compound, system, theory, remark, "core-level Ir 4f7/2 binding energy (from the Fermi level, calibrated to one measured line) [eV]", core-level Ir 4f7/2 binding-energy shift (relative to the substrate's own line) [eV]
Ir(111) with a quarter monolayer of O adsorbed at fcc hollows in a (2×2) pattern, "surface Ir atom (bonded to 9 Ir, and to C of the adsorbate; 1.1 Å below the adsorbate-free surface's top heavy atom; one of 2 alike) beside reacted W(CO)6 (split into C4O4W (on Ir and O) and 2 × CO (on Ir)), θ = 0.98 nm⁻²", RPBE ΔSCF on r²SCAN+rVV10 geometries, "its lab check passed, but had no case like this; other products may be lower", 60.98, 0.17